{"compound": "AgHgNaSeSiTe3", "space_group": "No. 1", "method": "DFT (PBEsol)", "theoretical smallest valence-to-conduction band gap at the same k-point [eV]": 0.523}
{"compound": "cubic AlP", "system": "+1% isotropic strain within the (110) plane", "method": "WC", "strain energy Es [meV per atom]": 2.249, "mean in-plane normal stress in the tension-positive convention [GPa]": 1.744}
{"compound": "SiTe", "space_group": "No. 36", "system": "-2% isotropic strain within the (010) plane", "method": "GW (G0W0@r2SCAN)", "theoretical smallest valence-to-conduction band gap at the same k-point [eV]": 1.160}
{"compound": "STe4Zn5", "space_group": "No. 160", "method": "HSE06 hybrid DFT", "theoretical smallest valence-to-conduction band gap at the same k-point [eV]": 1.443}